1. NaLiBi2O6 (R3, No. 146): PBE0 theoretical band-gap energy 2.25 eV
2. PbSi3C2Ge2 (P3m1, No. 156): LDA theoretical band-gap energy 0.00 eV
3. TaW (Cmmm, No. 65), -3% uniaxial deformation along [100]: PBEsol maximum first-shell W–neighbour separation r_max 2.781 Å, avg. transverse strain εT 1.042 %
4. NbGe2 (I4/mmm, No. 139), initial space group: Immm: PBE V/N 16.5 A^3/atom
5. CuAlTe2, 2D form, uniaxially strained in-plane by +1.5%, normal to a shortest lattice vector: PW91 (remark: doubtful) uniaxial stress (tension positive) 0.818 N/m
6. Mo2SeTe3, sheet, +1% uniaxial strain in its plane, at right angles to a shortest lattice vector: PBEsol theoretical direct gap Eg,dir 1.210 eV
7. Al4HfZrC5 (R3m, No. 160), biaxially strained by +3% in the (0001) plane: rSCAN DOS near EF (about ±0.4 eV) 0.144 states/eV per atom
8. Sn3Sb4 (P63/m, No. 176): PBEsol lowest optical phonon frequency at Γ (imaginary shown as negative) -27.22 1/cm